CH3CN(ads) on Mo(110) by RPBE//rev-vdW-DF2 (remark: the same calculation in rev-vdW-DF2 missed its lab check on binding energies) → harmonic free energy of adsorption at 10 Pa and 200 °C -0.97 eV, harmonic free energy of adsorption at 10 Pa and 300 °C -0.70 eV, harmonic free energy of adsorption at 10 Pa and 400 °C -0.44 eV